Calculated properties

| Compound | Symmetry | System | Functional | Remark | net unpaired spin inside the atomic Voronoi polyhedron [electrons] |
|---|---|---|---|---|---|
| 4H-SiC | - | Ag-for-Si substitution, 4H polytype, charge -1, spin 1, on the hexagonal site of Si, about C3v symmetry, nucleus: Si with 4 C at 1.84 to 1.90 Å, 1.84 Å from the atom with the most spin, mean of 6 alike | PBEsol on HSE06 geometries | - | 0.019 |
| wurtzite GaN | P6₃mc | Mn-for-Ga substitution complexed with a Ga monovacancy, charge +2, spin 5/2, about Cs symmetry, nucleus: Mn with 4 N at 1.68 to 1.87 Å, part of the defect and with the most spin | PBEsol on HSE06 geometries | a state with opposed spins is lower; the ground state is unsure; not a gapped ground state in this method | 1.767 |